Crystal  Symmetry  System  Method  Result  measured
orthorhombic AlRu$_{2}$Ce$_{2}$  Cmce  -  r²SCAN  volume per atom 20.5 Å^3/atom  -
trigonal Al$_{5}$Ba$_{4}$  P$\bar{3}$m1  -  r²SCAN  calculated density 3.96 g/cc; E$_{compound}$ − E$_{competing}$ phases 28 meV atom⁻¹; cohesive energy per atom 3.16 eV/atom; density of states at the Fermi level 0.72 per eV per atom  Al5Ba4 (P63/mmc): density = 3.88 g/cm³ (single crystal, measured density)
CsCl-type IrGa  Pm-3m  (100) surface  PBE  surface energy 1.29 J m-2  -
trigonal V$_{2}$BiCs$_{3}$O$_{8}$  P$\bar{3}$m1  -  BEEF-vdW  ΔH$_{f}$ -2.18 eV/atom  -